* orthorhombic Cd1 Mn2 O6 Sr1 (Pmn2$_1$, orthorhombic): r2SCAN+U density ρ 6.33 g cm⁻³, ΔE vs. competing phases 88 meV/atom
* NiS (Fm-3m): r2SCAN+rVV10 density ρ 5.44 g cm⁻³, energy of cohesion 4.46 eV atom⁻¹, density of states at the Fermi level 0.037 per eV per atom; vs experiment: NiS (millerite, R3m): cohesive energy = 4.12 eV per atom; NiS (phase not stated): density = 5500 kg/m³
* triclinic KHSO$_4$·H$_2$O (P1, triclinic): r2SCAN+rVV10 density ρ 2.22 g cm⁻³, ΔE vs. competing phases 34 meV/atom, energy of cohesion 4.00 eV atom⁻¹
* Au2IBr (C2/m): r2SCAN+rVV10 density ρ 8.29 g cm⁻³, ΔE vs. competing phases 29 meV/atom, energy of cohesion 2.64 eV atom⁻¹
* tetragonal Ir8 V1 (I4/mmm, tetragonal): PBE density ρ 20.47 g cm⁻³, ΔE vs. competing phases 18 meV/atom, energy of cohesion 7.33 eV atom⁻¹, density of states at the Fermi level 0.86 per eV per atom
* orthorhombic N4 Se3 Th4 (Amm2, orthorhombic): r2SCAN density ρ 8.82 g cm⁻³, ΔE vs. competing phases 16 meV/atom, energy of cohesion 6.62 eV atom⁻¹
* orthorhombic Be1 Cu1 Ti1 (Imma, orthorhombic): r2SCAN density ρ 5.46 g cm⁻³, ΔE vs. competing phases 20 meV/atom, energy of cohesion 4.32 eV atom⁻¹, density of states at the Fermi level 0.52 per eV per atom
* tetragonal B3 Co1 W4 (I4/mcm, tetragonal): r2SCAN density ρ 15.58 g cm⁻³, ΔE vs. competing phases 48 meV/atom, energy of cohesion 7.22 eV atom⁻¹, density of states at the Fermi level 0.36 per eV per atom
* GdI3 (R-3): r2SCAN+rVV10 density ρ 5.20 g cm⁻³, energy of cohesion 3.76 eV atom⁻¹; vs experiment: GdI3 (R-3): density = 5.2 g/cm³ (single crystal, Ce-doped)
* monoclinic S3 Si1 Sr1 (P2$_1$/c, monoclinic): r2SCAN+rVV10 density ρ 2.62 g cm⁻³, ΔE vs. competing phases 86 meV/atom, energy of cohesion 4.63 eV atom⁻¹
* orthorhombic B1 Hf1 Nb1 Os1 (Amm2, orthorhombic): r2SCAN density ρ 13.70 g cm⁻³, ΔE vs. competing phases 100 meV/atom, energy of cohesion 7.49 eV atom⁻¹, density of states at the Fermi level 0.21 per eV per atom
* hexagonal Ba1 Tl2 (P6$_3$/mmc, hexagonal): PBE density ρ 8.42 g cm⁻³, ΔE vs. competing phases -45 meV/atom, energy of cohesion 2.37 eV atom⁻¹, density of states at the Fermi level 0.20 per eV per atom
* orthorhombic F1 H1 Mg1 O1 (Pnma, orthorhombic): PBE density ρ 2.65 g cm⁻³, ΔE vs. competing phases -14 meV/atom, energy of cohesion 4.42 eV atom⁻¹; vs experiment: F1 H1 Mg1 O1 (phase not stated): density = 2.743 g/cm³ (X-ray density, X-ray cell volume)
* orthorhombic Sm3 Zn11 (Immm, orthorhombic): PBE density ρ 7.49 g cm⁻³, ΔE vs. competing phases -6 meV/atom, density of states at the Fermi level 0.50 per eV per atom
* rhombohedral Cd1 Mg4 Te5 (R3m, rhombohedral): r2SCAN density ρ 4.13 g cm⁻³, ΔE vs. competing phases 1 meV/atom, energy of cohesion 2.89 eV atom⁻¹
* Sr2Ca3Lu4O11 (C2/m): r2SCAN density ρ 6.90 g cm⁻³, ΔE vs. competing phases 26 meV/atom, energy of cohesion 6.40 eV atom⁻¹
* tetragonal O12 Rb3 U4 (P4mm, tetragonal): r2SCAN+U density ρ 7.32 g cm⁻³, ΔE vs. competing phases 28 meV/atom
* LuOI (P4/nmm): r2SCAN+D3 density ρ 7.77 g cm⁻³, ΔE vs. competing phases -84 meV/atom
* orthorhombic Co1 Rh1 (Pmmn, orthorhombic): PBEsol density ρ 11.01 g cm⁻³, density of states at the Fermi level 1.30 per eV per atom
* rhombohedral O6 Pb3 W1 (R-3, rhombohedral): r2SCAN density ρ 9.01 g cm⁻³, energy of cohesion 5.03 eV atom⁻¹
* tetragonal F2 Ir1 O2 (I4$_1$md, tetragonal): r2SCAN density ρ 6.42 g cm⁻³, energy of cohesion 3.83 eV atom⁻¹
* rhombohedral Ca1 Eu1 O2 (R-3m, rhombohedral): PBE density ρ 6.11 g cm⁻³, ΔE vs. competing phases 35 meV/atom, energy of cohesion 5.36 eV atom⁻¹, density of states at the Fermi level 0.41 per eV per atom
* tetragonal Ga3 Ge7 Mo2 Tc3 (I4mm, tetragonal): r2SCAN density ρ 9.10 g cm⁻³, ΔE vs. competing phases 27 meV/atom, energy of cohesion 4.57 eV atom⁻¹, density of states at the Fermi level 0.13 per eV per atom
* rhombohedral K1 O2 Rh1 (R-3m, rhombohedral): PBE density ρ 5.57 g cm⁻³, ΔE vs. competing phases -12 meV/atom, energy of cohesion 4.26 eV atom⁻¹
* rhombohedral Ac1 Cs3 I6 (R-3, rhombohedral): PBE density ρ 3.53 g cm⁻³, ΔE vs. competing phases 5 meV/atom, energy of cohesion 2.97 eV atom⁻¹
* cubic Cd1 Mg1 Sn1 (F-43m, cubic): r2SCAN density ρ 5.43 g cm⁻³, ΔE vs. competing phases 29 meV/atom, energy of cohesion 2.11 eV atom⁻¹, density of states at the Fermi level 0.15 per eV per atom
* tetragonal H6 O1 Si2 (I4$_1$md, tetragonal): PBE density ρ 0.72 g cm⁻³, ΔE vs. competing phases 56 meV/atom, energy of cohesion 3.28 eV atom⁻¹
* orthorhombic F5 Pd2 Rb1 (Imma, orthorhombic): r2SCAN density ρ 5.03 g cm⁻³, ΔE vs. competing phases 3 meV/atom, energy of cohesion 3.53 eV atom⁻¹
* monoclinic I2 S14 Se2 (C2/m, monoclinic): r2SCAN+D4 density ρ 2.43 g cm⁻³, ΔE vs. competing phases 40 meV/atom
* rhombohedral Ca1 Cl3 Cs1 (R-3c, rhombohedral): r2SCAN+rVV10 density ρ 3.00 g cm⁻³, ΔE vs. competing phases -19 meV/atom, energy of cohesion 4.08 eV atom⁻¹; vs experiment: Ca1 Cl3 Cs1 (Pm-3m): density = 2.9 g/cm³
* cubic Cs2 H6 Hg1 Ni1 (Fm-3m, cubic): r2SCAN+rVV10 density ρ 5.30 g cm⁻³, ΔE vs. competing phases 10 meV/atom, energy of cohesion 2.37 eV atom⁻¹
* trigonal Hf2 Nb2 S5 (P3m1, trigonal): r2SCAN+rVV10 density ρ 7.46 g cm⁻³, ΔE vs. competing phases 70 meV/atom, energy of cohesion 6.16 eV atom⁻¹, density of states at the Fermi level 0.24 per eV per atom